Computed values

reaction Ir(Me-amd)(CO)2* → Ir(Me-amd)(CO)* + CO* on Al/Ir-terminated IrAl(110), Me-amd: N,N'-dimethylacetamidinate by harmonic transition-state theory on optB88-vdW//rev-vdW-DF2 (remark: the same calculation in rev-vdW-DF2 missed its lab check on barriers) → log10(kf/s⁻¹) at 200 °C 9.5, log10(kf/s⁻¹) at 300 °C 10.2, log10(kf/s⁻¹) at 400 °C 10.8, log10 kb (s⁻¹ per site, unit coverages) at 300 °C 3.6, log10 of the fraction of gas-phase collisions with the surface that lead to reaction at 300 °C 0.0
a-InGaZnO₄ with OH coverage of 6.9 nm⁻², surface Zn atom (bonded to 4 O; 2.6 Å below the adsorbate-free surface's top heavy atom) beside intact adsorbed HfCl4, surface coverage 0.86 nm⁻² by r2SCAN on r2SCAN+rVV10 geometries (remark: one small patch, and a learned potential made the glass; the surface is metastable, as it has a lower form; a bond of the surface opens) → ground-state Bader charge of Zn 1.30 e, Bader charge on core-ionised Zn, counting the hole's positive charge 1.89 e
gaseous SbI, name: antimony monoiodide by ωB97X-D3(BJ) → net Hirshfeld charge on the Sb atom 0.11 e, net Hirshfeld charge on the I atom -0.11 e, Hirshfeld spin density on Sb 1.79, Hirshfeld spin density on I 0.21
MoH₂* → MoH* + H* on Mo(111) by harmonic transition-state theory on r2SCAN+rVV10//rev-vdW-DF2 (remark: the same calculation in rev-vdW-DF2 missed its lab check on barriers) → log10(kf/s⁻¹) at 200 °C 9.8, log10(kf/s⁻¹) at 300 °C 10.5, log10(kf/s⁻¹) at 400 °C 10.9, log10 kb (s⁻¹ per site, unit coverages) at 300 °C 11.3
Si-O• defect near the SiO₂/Si(001) interface in interface model 4, 7.4 Å into the a-SiO₂ from interface 1 by TASK (remark: one site in one model; shallow levels aren't counted) → thermodynamically stable charge state across the entire band gap of Si -1 e
the gas-phase dissociative ionization e⁻ + La(iPr-fmd)2 → La(iPr-fmd) + iPr-fmd⁺ (rearranged) + 2 e⁻, iPr-fmd: N,N'-diisopropylformamidinato by PBE0-D3(BJ)//ωB97X-D3(BJ) (remark: not checked against measurements; a ground state's spin is unsure) → thermochemical threshold Eth(0 K) 10.47 eV
in-plane Te divacancy in free-standing monolayer GaTe by hybrid DFT (HSE06) (remark: depends on the cell's size; not checked against measurements) → formation energy in the neutral charge state (μ_Te from bulk Te) 4.82 eV, E_form of the neutral defect, Ga-rich 2.96 eV, E_form of the neutral defect, Te-rich 4.82 eV
pseudomorphic Os on Pd(100) by r2SCAN+rVV10 → biaxial misfit strain relative to fcc (100) at equal atomic volume (tensile positive) 1.9 %
Si₀.₅Ge₀.₅(100)-(2×1) with the dangling bond of every dimer atom saturated by one H, C atom (in C4F6; bonded to 2 F and C, and to Si of the surface) of reacted hexafluorobutadiene (inserted into a surface Ge-Si bond), surface coverage 0.82 nm⁻² by HSE06 ΔSCF on r2SCAN+rVV10 geometries (remark: its lab check passed, but had no case like this; one random arrangement of the alloy; other products may be lower) → EB(C 1s) (adsorbate-free surface E_vac = 0, calibrated to one experimental line) 293.81 eV
hydroxylated monoclinic HfO2(-111), with 2.3 terminal OH and 2.3 bridging OH per nm², after adsorbing 6.1 HCl per nm², 1.31 nm² cell by r2SCAN+rVV10 → mean atoms-in-molecules (AIM) charge by Bader partitioning for added H with O coordination number 1 0.63 e, mean H-O bond distance for added H coordinated to 1 O 0.983 Å
Si replacing W at the (114)[11̄0] STGB in C11b WSi₂, substituting for W on the boundary plane, one antisite atom per 0.82 nm² by DFT (r2SCAN) (remark: not checked against measurements; the antisite atom relaxes over 1 Å off that site) → energy change on moving the solute from a substitutional site in bulk WSi₂ to the segregation site -3.03 eV
native oxide of molybdenum, modeled as amorphous MoO₃ with 4.1 OH per nm², reaction butanal → C4H7O* + H* (as an enolate), at a gas pressure of 10 Pa, in a 1.46 nm² simulation cell by transition-state theory on optB88-vdW//r2SCAN+rVV10 (remark: r2SCAN+rVV10 missed its lab check on sticking probabilities; a by-product's leaving isn't counted; one patch of a glass that a learned potential made; the product can fall back, so it assumes a further step that takes 1 s; with estimated vibrations) → log10(r_net / s⁻¹) per site at 150 °C, competing reactions neglected -8.1, log10(r_net / s⁻¹) per site at 250 °C, competing reactions neglected -9.3, log10(r_net / s⁻¹) per site at 350 °C, competing reactions neglected -10.2, log10(r_net / s⁻¹) per site at 450 °C, competing reactions neglected -10.8